Calculated properties

LC-ωPBE-D3(BJ)/SMD//B3LYP-D4 run on acid hydrolysis of the Si–C bond in Si(OH)₃-CH₂Si(OH)₃ (a cluster model of SiC or SiCO) by H₃O⁺ in aqueous solution, with 3 extra water molecules treated explicitly, 1 mol L⁻¹ etchant, via a dissociative pathway (remark: this method missed its lab check; probably too high, as the hydronium must stay beside the bond) finished: effective activation Gibbs energy at 25 °C (maximum rise above the lowest preceding minimum, reactants included) = 166.1 kJ/mol, log10 of the reaction rate per bond in 1/s from the Eyring equation at 25 °C with 1 M etchant = -16.3
r2SCAN-D4/SMD//B3LYP-D4 run on the aqueous cleavage of the Si-C bond of Si(OH)F2-CH2SiH3 (a cluster model of SiC or SiCO) by NH2O⁻, 3 further explicit waters, etchant at 1 mol/L, associative path (remark: this method missed its lab check) finished: Gibbs free energy of activation ΔG‡ at 25 °C for the greatest climb from the reactants or any previously reached minimum (whether or not on the path) = 105.0 kJ/mol, log10 of the reaction rate per bond in 1/s from the Eyring equation at 25 °C with 1 M etchant = -5.6
r2SCAN-D4/SMD//B3LYP-D4 run on OH⁻-mediated Al–O bond scission in the Al₂O₃ model cluster AlF₂(H₂O)-OAl(OH)₂(H₂O) in water, hydrolytic pathway, 1 M etchant, 3 added explicit waters (remark: this method missed its lab check; the metal has fewer neighbors than in many solids, so may react far more easily than its film; the metal may hold too few waters; ωB97M-V's barriers on metals are below measured ones; forms with a further bridge, which can be much lower, were left out) finished: effective activation Gibbs energy at 25 °C (maximum rise above the lowest preceding minimum, reactants included) = 21.1 kJ/mol, log10 of the reaction rate per bond in 1/s from the Eyring equation at 25 °C with 1 M etchant = 9.1
LC-ωPBE-D3(BJ)/SMD//B3LYP-D4 run on reaction of HF with Al(OH)₂(H₂O)–AsH₂ (model compound for AlAs) that cleaves the Al–As linkage in aqueous solution, 3 additional explicit water molecules, 1 M etchant, pathway in which the metal first binds the incoming group (remark: this method missed its lab check; the metal has fewer neighbors than in many solids, so may react far more easily than its film; the metal may hold too few waters; ωB97M-V's barriers on metals are below measured ones) finished: effective activation Gibbs energy at 25 °C (maximum rise above the lowest preceding minimum, reactants included) = 44.4 kJ/mol, log10 of the reaction rate per bond in 1/s from the Eyring equation at 25 °C with 1 M etchant = 5.0
LC-ωPBE-D3(BJ)/SMD//B3LYP-D4 run on reaction of H₃PO₄ with TaO(OH)₂–OTaO(OH)₂ (model compound for Ta₂O₅) that cleaves the Ta–O linkage in aqueous solution, +4 explicit H₂O, c(etchant) = 1 mol/L, metal first coordinates the entering group, alternative to the most favorable path found (remark: this method missed its lab check; the vibrations don't confirm a saddle; the metal has fewer neighbors than in many solids, so may react far more easily than its film; the metal may hold too few waters; ωB97M-V's barriers on metals are below measured ones; forms with a further bridge, which can be much lower, were left out) finished: effective activation Gibbs energy at 25 °C (maximum rise above the lowest preceding minimum, reactants included) = 62.4 kJ/mol
ωB97M-V/SMD//B3LYP-D4 run on Ge(GeH₃)(OH)₂-H + H₂O₂ reaction (Ge–H oxidation, aqueous, Ge cluster model), explicit solvation by 3 further H2O, 1 mol/L etchant, a pathway other than the lowest identified, oxidation proceeding in one step (remark: this method missed its lab check; probably too high, as this functional overestimates saddles with a long O-O bond; ωB97M-V's barriers for Ge and SiGe are far above those from measured etch rates) finished: effective activation Gibbs energy at 25 °C (maximum rise above the lowest preceding minimum, reactants included) = 161.9 kJ/mol
ωB97M-V/C-PCM//B3LYP-D4 run on wet-chemical oxidation of the germanium–silicon bond in Ge(OH)₂F–SiH₃ (SiGe cluster model) by aqueous peracetic acid, reactants plus 3 explicit H2O, etchant conc. 1 M, multistep oxidative route (remark: this method missed its lab check; ωB97M-V's barriers for Ge and SiGe are far above those from measured etch rates) finished: effective activation Gibbs energy at 25 °C (maximum rise above the lowest preceding minimum, reactants included) = 67.7 kJ/mol, log10 of the reaction rate per bond in 1/s from the Eyring equation at 25 °C with 1 M etchant = 0.9
ωB97M-V/SMD//B3LYP-D4 run on F⁻-induced Si–H bond scission in the SiGe model cluster SiH(GeH₃)(OH)–H in water, 3 added explicit waters, c(etchant) = 1 mol/L, associative path instead of the lowest path located (remark: this method missed its lab check; rough, as a constrained structure stands in for a saddle) finished: effective activation Gibbs energy at 25 °C (maximum rise above the lowest preceding minimum, reactants included) = 89.7 kJ/mol
LC-ωPBE-D3(BJ)/SMD//B3LYP-D4 run on aqueous cleavage of the Si-As bond of SiF3-AsH2 (a cluster model of arsenic-doped silicon) by F⁻, associative attack at 1 molar etchant, with 3 more water molecules included explicitly (remark: this method missed its lab check) finished: effective activation Gibbs energy at 25 °C (maximum rise above the lowest preceding minimum, reactants included) = 55.5 kJ/mol, log10 of the reaction rate per bond in 1/s from the Eyring equation at 25 °C with 1 M etchant = 3.1
r2SCAN-D4/SMD//B3LYP-D4 run on aqueous PAA/HF oxidation of the edge SiF₂-Si bond on an H-terminated Si10 cage representing Si(100), multi-step oxidation pathway, 3 extra explicit waters, 1 mol L⁻¹ pre-associated etchant (remark: this method missed its lab check) finished: effective activation Gibbs energy at 25 °C (maximum rise above the lowest preceding minimum, reactants included) = 36.1 kJ/mol, log10 of the pseudo-first-order Eyring rate constant per bond in s⁻¹ at 25 °C and 1 mol/L preassociated etchant = 6.5
r2SCAN-D4/SMD//B3LYP-D4 run on Ge–O bond cleavage by HCl in the germanium silicate cluster model GeF₃-OSi(OH)₃ in aqueous solution, extra explicit H2O: 3, etchant: 1 mol/L, preassociated, mechanism: associative, path: alternative to lowest found (remark: this method missed its lab check; rough, as a constrained structure stands in for a saddle) finished: effective activation Gibbs energy at 25 °C (maximum rise above the lowest preceding minimum, reactants included) = 30.3 kJ/mol
ωB97M-V/C-PCM//B3LYP-D4 run on the aqueous cleavage of the Si-N bond of Si(OSiH3)2(NH2)-NHSiH3 (a cluster model of silicon oxynitride) by H2PO4⁻, 3 further explicit waters, etchant at 1 mol/L, an alternative to the lowest path found, associative path (remark: this method missed its lab check; ωB97M-V's Si-N barriers are far below those from measured etch rates) finished: effective activation Gibbs energy at 25 °C (maximum rise above the lowest preceding minimum, reactants included) = 43.6 kJ/mol
ωB97M-V/C-PCM//B3LYP-D4 run on rupture of the Si–N bond of Si(NH₂)(OH)₂-NHSiH₃ (a molecular model of silicon nitride) by the HF₂⁻ anion together with the NH₄⁺ cation in water, extra explicit H2O: 3, etchant: 1 mol/L, preassociated, mechanism: associative, path: alternative to lowest found (remark: this method missed its lab check; ωB97M-V's Si-N barriers are far below those from measured etch rates) finished: effective activation Gibbs energy at 25 °C (maximum rise above the lowest preceding minimum, reactants included) = 65.1 kJ/mol
ωB97M-V/SMD//B3LYP-D4 run on the aqueous cleavage of the Si-Si bond of Si(OH)-Si at a corner of a ten-atom cage cut from silicon and capped with H, as on a (111) face (a cluster model of silicon) by OH⁻ with N(CH3)4⁺, 3 further explicit waters, etchant at 1 mol/L, its parts already together, direct path with no adduct (remark: this method missed its lab check; a lower path may exist) finished: effective activation Gibbs energy at 25 °C (maximum rise above the lowest preceding minimum, reactants included) = 68.1 kJ/mol, log10 of the pseudo-first-order Eyring rate constant per bond in s⁻¹ at 25 °C and 1 mol/L preassociated etchant = 0.9
LC-ωPBE-D3(BJ)/SMD//B3LYP-D4 run on reaction of H₃PO₄ with Al(NH₂)₂(NH₃)–NHAl(NH₂)₂(NH₃) (model compound for AlN) that cleaves the Al–N linkage in aqueous solution, 3 additional explicit water molecules, 1 M etchant, pathway in which the metal first binds the incoming group (remark: this method missed its lab check; the metal has fewer neighbors than in many solids, so may react far more easily than its film; the metal may hold too few waters; ωB97M-V's barriers on metals are below measured ones; forms with a further bridge, which can be much lower, were left out) finished: effective activation Gibbs energy at 25 °C (maximum rise above the lowest preceding minimum, reactants included) = 61.9 kJ/mol, log10 of the reaction rate per bond in 1/s from the Eyring equation at 25 °C with 1 M etchant = 2.0
LC-ωPBE-D3(BJ)/SMD//B3LYP-D4 run on reaction of HBr with Al(OH)₂(H₂O)–AsH₂ (model compound for AlAs) that cleaves the Al–As linkage in aqueous solution, 3 additional explicit water molecules, 1 M preassociated etchant, direct pathway without adduct formation (remark: this method missed its lab check; the metal has fewer neighbors than in many solids, so may react far more easily than its film; the metal may hold too few waters; ωB97M-V's barriers on metals are below measured ones) finished: effective activation Gibbs energy at 25 °C (maximum rise above the lowest preceding minimum, reactants included) = 40.1 kJ/mol, log10 of the pseudo-first-order Eyring rate constant per bond in s⁻¹ at 25 °C and 1 mol/L preassociated etchant = 5.8
ωB97M-V/C-PCM//B3LYP-D4 run on reaction of H₃PO₄ with Zn(OH)(H₂O)₂–SeH (model compound for ZnSe) that cleaves the Zn–Se linkage in aqueous solution, 3 additional explicit water molecules, 1 M etchant, pathway in which the metal first binds the incoming group (remark: this method missed its lab check; the metal has fewer neighbors than in many solids, so may react far more easily than its film; the metal may hold too few waters; ωB97M-V's barriers on metals are below measured ones) finished: effective activation Gibbs energy at 25 °C (maximum rise above the lowest preceding minimum, reactants included) = 46.7 kJ/mol, log10 of the reaction rate per bond in 1/s from the Eyring equation at 25 °C with 1 M etchant = 4.6
PBE0-D3(BJ)/SMD//B3LYP-D4 run on Si–Cl bond-breaking reaction of SiH₃-Cl with HF in water, associative attack at 1 molar etchant, with 3 more water molecules included explicitly (remark: this method missed its lab check) finished: effective activation Gibbs energy at 25 °C (maximum rise above the lowest preceding minimum, reactants included) = 26.8 kJ/mol, log10 of the reaction rate per bond in 1/s from the Eyring equation at 25 °C with 1 M etchant = 8.1
r2SCAN-D4/SMD//B3LYP-D4 run on attack of the F⁻ ion on Si(SiH₃)₃–Cl (a cluster mimicking halogen-etched silicon) with Si–Cl bond cleavage under aqueous conditions, associative attack at 1 molar etchant, with 3 more water molecules included explicitly (remark: this method missed its lab check; rough, as its top isn't a saddle) finished: effective activation Gibbs energy at 25 °C (maximum rise above the lowest preceding minimum, reactants included) = 32.7 kJ/mol, log10 of the reaction rate per bond in 1/s from the Eyring equation at 25 °C with 1 M etchant = 7.1
LC-ωPBE-D3(BJ)/SMD//B3LYP-D4 run on the aqueous cleavage of the Si-O bond of Si(OSiH3)2(CH3)-OSiH3 (a cluster model of a low-k organosilicate) by H3PO4 with H3O⁺, 3 further explicit waters, etchant at 1 mol/L, its parts already together, direct path with no adduct (remark: this method missed its lab check) finished: effective activation Gibbs energy at 25 °C (maximum rise above the lowest preceding minimum, reactants included) = 73.4 kJ/mol, log10 of the pseudo-first-order Eyring rate constant per bond in s⁻¹ at 25 °C and 1 mol/L preassociated etchant = -0.1
ωB97M-V/C-PCM//B3LYP-D4 run on the aqueous oxidation of the Ga-N bond of GaCl2(H2O)-NH2 (a cluster model of GaN) by Br2, 3 further explicit waters, etchant at 1 mol/L, multistep oxidation (remark: this method missed its lab check; a lower path may exist; rough, as its top isn't a saddle; the metal has fewer neighbors than in many solids, so may react far more easily than its film; the metal may hold too few waters; ωB97M-V's barriers on metals are below measured ones) finished: effective activation Gibbs energy at 25 °C (maximum rise above the lowest preceding minimum, reactants included) = 83.7 kJ/mol, log10 of the reaction rate per bond in 1/s from the Eyring equation at 25 °C with 1 M etchant = -1.9
r2SCAN-D4/SMD//B3LYP-D4 run on F⁻-mediated oxidation of the Si-H linkage of cluster SiH₂(GeH₃)-H (SiGe model) by H₂O₂ in H2O, multi-step oxidation pathway, 3 extra explicit waters, 1 mol L⁻¹ pre-associated etchant (remark: this method missed its lab check) finished: effective activation Gibbs energy at 25 °C (maximum rise above the lowest preceding minimum, reactants included) = 77.9 kJ/mol, log10 of the pseudo-first-order Eyring rate constant per bond in s⁻¹ at 25 °C and 1 mol/L preassociated etchant = -0.9
LC-ωPBE-D3(BJ)/SMD//B3LYP-D4 run on Si-Si bond oxidation in an aqueous medium with HO₂⁻ as the oxidant (silicon represented by a Si(OH)₃-SiH₂F cluster), reactants plus 3 explicit H2O, etchant conc. 1 M, multistep oxidative route (remark: this method missed its lab check) finished: effective activation Gibbs energy at 25 °C (maximum rise above the lowest preceding minimum, reactants included) = 49.5 kJ/mol, log10 of the reaction rate per bond in 1/s from the Eyring equation at 25 °C with 1 M etchant = 4.1
ωB97M-V/C-PCM//B3LYP-D4 run on the aqueous cleavage of the Ti-O bond of TiF3-OSi(OH)3 (a cluster model of a silicate of Ti) by H2O2 (keeping its O-O bond), 3 further explicit waters, etchant at 1 mol/L, an alternative to the lowest path found, a path on which the metal first binds the new group (remark: this method missed its lab check; the metal has fewer neighbors than in many solids, so may react far more easily than its film; the metal may hold too few waters; ωB97M-V's barriers on metals are below measured ones; forms with a further bridge, which can be much lower, were left out) finished: effective activation Gibbs energy at 25 °C (maximum rise above the lowest preceding minimum, reactants included) = 47.0 kJ/mol
r2SCAN-D4/SMD//B3LYP-D4 run on NH₃-mediated Si–O bond hydrolysis in Si(OH)F₂–OSi(OH)₃ (SiO₂ cluster model) in water, associative attack at 1 molar etchant, with 3 more water molecules included explicitly (remark: this method missed its lab check) finished: effective activation Gibbs energy at 25 °C (maximum rise above the lowest preceding minimum, reactants included) = 49.3 kJ/mol, log10 of the reaction rate per bond in 1/s from the Eyring equation at 25 °C with 1 M etchant = 4.2
ωB97M-V/SMD//B3LYP-D4 run on cleavage by aqueous H₃PO₄ of the Mo–N bond in a MoO₂(OH)-NHMoO₂OH cluster modeling the oxidized surface of molybdenum nitride, 3 additional explicit water molecules, 1 M etchant, pathway in which the metal first binds the incoming group (remark: this method missed its lab check; rough, as its top isn't a saddle; the metal has fewer neighbors than in many solids, so may react far more easily than its film; the metal may hold too few waters; ωB97M-V's barriers on metals are below measured ones; forms with a further bridge, which can be much lower, were left out) finished: effective activation Gibbs energy at 25 °C (maximum rise above the lowest preceding minimum, reactants included) = 21.0 kJ/mol, log10 of the reaction rate per bond in 1/s from the Eyring equation at 25 °C with 1 M etchant = 9.1
r2SCAN-D4/SMD//B3LYP-D4 run on wet-chemical oxidation of the Ge-Ge bond in the germanium model cluster GeH₂(OH)-GeH₃ by aqueous H₂O₂ containing HF, multi-step oxidation pathway, 3 extra explicit waters, 1 mol L⁻¹ pre-associated etchant (remark: this method missed its lab check; ωB97M-V's barriers for Ge and SiGe are far above those from measured etch rates) finished: effective activation Gibbs energy at 25 °C (maximum rise above the lowest preceding minimum, reactants included) = 74.1 kJ/mol, log10 of the pseudo-first-order Eyring rate constant per bond in s⁻¹ at 25 °C and 1 mol/L preassociated etchant = -0.2
ωB97M-V/SMD//B3LYP-D4 run on the aqueous cleavage of the Si-N bond of Si(NH2)2(OH)-NH2 (a cluster model of silicon nitride) by two HF, 3 further explicit waters, etchant at 1 mol/L, its parts already together, an alternative to the lowest path found, associative path (remark: this method missed its lab check; ωB97M-V's Si-N barriers are far below those from measured etch rates) finished: effective activation Gibbs energy at 25 °C (maximum rise above the lowest preceding minimum, reactants included) = 48.7 kJ/mol
LC-ωPBE-D3(BJ)/SMD//B3LYP-D4 run on Si–N bond cleavage in SiF₃-N(SiH₃)₂ (silicon nitride cluster model) via acid hydrolysis with aqueous H₃O⁺, cluster-continuum, 1 added explicit waters, etchant at 1 M, addition–elimination via an adduct (remark: this method missed its lab check; with so few waters the barrier may be far off; ωB97M-V's Si-N barriers are far below those from measured etch rates) finished: effective activation Gibbs energy at 25 °C (maximum rise above the lowest preceding minimum, reactants included) = 90.6 kJ/mol, log10 of the reaction rate per bond in 1/s from the Eyring equation at 25 °C with 1 M etchant = -3.1
PBE0-D3(BJ)/SMD//B3LYP-D4 run on Si-C scission of SiF₃-CH₂OH by F⁻ in water, modelling a low-k film before or after plasma exposure, associative attack at 1 molar etchant, with 3 more water molecules included explicitly (remark: this method missed its lab check) finished: effective activation Gibbs energy at 25 °C (maximum rise above the lowest preceding minimum, reactants included) = 120.5 kJ/mol, log10 of the reaction rate per bond in 1/s from the Eyring equation at 25 °C with 1 M etchant = -8.3
ωB97M-V/SMD//B3LYP-D4 run on wet chemical oxidation of the Ge-Si bond in SiGe (cluster model Ge(SiH₃)F₂-SiH₃) by HO₂⁻ in water, reactants plus 3 explicit H2O, etchant conc. 1 M, multistep oxidative route (remark: this method missed its lab check; rough, as its top isn't a saddle; ωB97M-V's barriers for Ge and SiGe are far above those from measured etch rates) finished: Gibbs free energy of activation ΔG‡ at 25 °C for the greatest climb from the reactants or any previously reached minimum (whether or not on the path) = 54.2 kJ/mol, log10 of the reaction rate per bond in 1/s from the Eyring equation at 25 °C with 1 M etchant = 3.3
PBE0-D3(BJ)/SMD//B3LYP-D4 run on the aqueous oxidation of the Si-Si bond of Si(OH)3-SiH(SiH3)2 (a cluster model of silicon) by H2O2, 3 further explicit waters, etchant at 1 mol/L, an alternative to the lowest path found, multistep oxidation (remark: this method missed its lab check) finished: effective activation Gibbs energy at 25 °C (maximum rise above the lowest preceding minimum, reactants included) = 92.4 kJ/mol